Within r²SCAN, monoclinic GaCo4Y4 in C2/m is found to have a DOS(E_F) of 0.60 per eV per atom.

Bi3Sb in R3m was studied in r²SCAN+rVV10, where its DOS(E_F) equals 0.061 per eV per atom.

Sc6Fe2Ge in Immm was studied in r²SCAN, where its DOS(E_F) equals 0.72 per eV per atom.

Within r²SCAN+U+rVV10, triclinic MnAg2TlCl6 in P1 is found to have a DOS(E_F) of 0.19 per eV per atom.

tetragonal AlCo2Zr2 in P4/mbm was studied in r²SCAN, where its DOS(E_F) equals 0.79 per eV per atom.

hexagonal NiMoP in P-62m was studied in r²SCAN, where its DOS(E_F) equals 0.79 per eV per atom.

monoclinic Ga3Pd9Ca2 in C2/c was studied in r²SCAN, where its DOS(E_F) equals 0.39 per eV per atom.

cubic GaMgSrBa in F-43m was studied in r²SCAN, where its DOS(E_F) equals 0.96 per eV per atom.

Within r²SCAN, rhombohedral SnNi3Mg2 in R-3m is found to have a DOS(E_F) of 0.44 per eV per atom.

ErMn6Sn6 in P6/mmm was studied in r²SCAN, where its DOS(E_F) equals 0.52 per eV per atom.

tetragonal AlScY2 in P4mm was studied in r²SCAN, where its DOS(E_F) equals 0.72 per eV per atom.

Within r²SCAN, monoclinic CuSc2Si in P2_1/m is found to have a DOS(E_F) of 0.61 per eV per atom.

orthorhombic NbO2 in Pbca was studied in r²SCAN, where its DOS(E_F) equals 0.11 per eV per atom.

Within r²SCAN, orthorhombic CuPtPd14 in Amm2 is found to have a DOS(E_F) of 1.19 per eV per atom.

rhombohedral La2N in R-3m was studied in r²SCAN+rVV10, where its DOS(E_F) equals 0.32 per eV per atom.

Within r²SCAN, CaPdAg4 in F-43m is found to have a DOS(E_F) of 0.26 per eV per atom.

MgV6O15 in P1 was studied in r²SCAN+U, where its DOS(E_F) equals 0.046 per eV per atom.

monoclinic Ga2Sr8Ge in C2/m was studied in r²SCAN, where its DOS(E_F) equals 0.39 per eV per atom.

Within r²SCAN, tetragonal Ga4Cr2Sc in I4/mmm is found to have a DOS(E_F) of 0.32 per eV per atom.

Within r²SCAN, La3Y2NbN6 in C2/m is found to have a DOS(E_F) of 0.23 per eV per atom.

Within r²SCAN, Hf4FeCo2 in R-3m is found to have a DOS(E_F) of 0.57 per eV per atom.

tetragonal Cu2CoSc2 in I4/mmm was studied in r²SCAN, where its DOS(E_F) equals 0.38 per eV per atom.

Within r²SCAN, orthorhombic Au4YSi2 in Cmmm is found to have a DOS(E_F) of 0.28 per eV per atom.

Within r²SCAN+U, Bi2CoO6 in P42/mnm is found to have a DOS(E_F) of 0.14 per eV per atom.

tetragonal Zn2Au9Sr in I4_1/amd was studied in r²SCAN, where its DOS(E_F) equals 0.31 per eV per atom.

hexagonal Al3CuSc2 in P6_3/mmc was studied in r²SCAN, where its DOS(E_F) equals 0.64 per eV per atom.

Within r²SCAN, tetragonal InNiNb in I4mm is found to have a DOS(E_F) of 0.80 per eV per atom.

orthorhombic Al4Pd2Rh in Cmmm was studied in r²SCAN, where its DOS(E_F) equals 0.28 per eV per atom.

tetragonal Al4ZrSc5 in P4/mmm was studied in r²SCAN, where its DOS(E_F) equals 0.60 per eV per atom.

hexagonal AuAg3Pt3 in P6_3/m was studied in r²SCAN, where its DOS(E_F) equals 0.42 per eV per atom.

Mg2FePtO6 in R3 was studied in r²SCAN+U, where its DOS(E_F) equals 0.36 per eV per atom.

Within r²SCAN, rhombohedral Tc2Ca6N6H in R-3 is found to have a DOS(E_F) of 0.39 per eV per atom.